At the DD-PBE0 on HSE06 geometries level, Cr_Si in zinc-blende CSi (3C, charge 0, S = 1, approximate Td symmetry) shows a total spin population on the C atoms of -0.22 electrons, a total spin population on the Cr atoms of 2.10 electrons and a total spin population on the Si atoms of 0.12 electrons.